Calculated properties

With r2SCAN+rVV10, we obtain for KNaTcBr6 (space group P-31c) an effective mass of holes in the a–b plane of 15 m0 and a hole effective mass along [001] of 9.8 m0. With r2SCAN, we obtain for cubic SrPd₃Rh₄O₁₂ (space group Im3̄, No. 204) a Pd 4d electron count per atom (filled states) of 8.4, a centroid of the occupied Pd 4d PDOS (E_F = 0) of -2.34 eV, a Rh 4d electron count per atom (filled states) of 7.1, a centroid of the occupied Rh 4d PDOS (E_F = 0) of -3.16 eV, an O 2p electron count per atom (filled states) of 4.9 and a centroid of the occupied O 2p PDOS (E_F = 0) of -4.31 eV.